{"formula": "amorphous InGaZnO4", "case": "Zn atom (bonded to 4 O; 3.47 Å from the defect) at an O vacancy (charge +2; the missing O was bonded to 1 In, 2 Ga and 1 Zn; nearest metals In at 2.3 Å, Zn at 2.3 Å, Ga at 2.4 Å, Ga at 2.7 Å and Ga at 2.9 Å)", "xc": "LAK on r2SCAN geometries", "remark": "such values missed their lab check; a learned potential made the glass; includes a lasting rearrangement of the glass", "⁶⁷Zn quadrupolar coupling constant C_Q [MHz]": 22.2}